rhombohedral Ca2RhZn3 in R-3m; r2SCAN; lattice parameter a 5.382 Å; unit-cell edge length c 13.32 Å; density ρ 5.652 g/cm³; nearest-neighbor distance averaged over all atoms 2.847 Å
Ta4GeP3 in C2; PBEsol (remark: doubtful: the cell and its end members may not have kept one structure); excess enthalpy over a mechanical mixture of I41md TaGe and I41md TaP 11.80 meV/atom